First-principles data

KNaSe [Pnma, No. 62]
functional: r²SCAN+rVV10
constant-volume specific heat capacity at 298 K: 0.512 kJ/(kg K)

Sc2O2S [P-3m1, No. 164]
functional: r2SCAN
constant-volume specific heat capacity at 298 K: 0.648 kJ/(kg K)

MnPd2O6 [P-31m, No. 162]
functional: r²SCAN+rVV10
constant-volume specific heat capacity at 298 K: 0.430 kJ/(kg K)

La2TeS2 [Immm, No. 71]
functional: r²SCAN+rVV10
constant-volume specific heat capacity at 298 K: 0.252 kJ/(kg K)

wurtzite-stannite Cu2CdSnS4
functional: r2SCAN
constant-volume specific heat capacity at 298 K: 0.377 kJ/(kg K)

MgZn2Se3 [Cc, No. 9]
functional: r2SCAN
constant-volume specific heat capacity at 298 K: 0.358 kJ/(kg K)

Y5Co2O12 [P1]
functional: r²SCAN+U
constant-volume specific heat capacity at 298 K: 0.481 kJ/(kg K)

LuY3O6 [C2, No. 5]
functional: r2SCAN
constant-volume specific heat capacity at 298 K: 0.374 kJ/(kg K)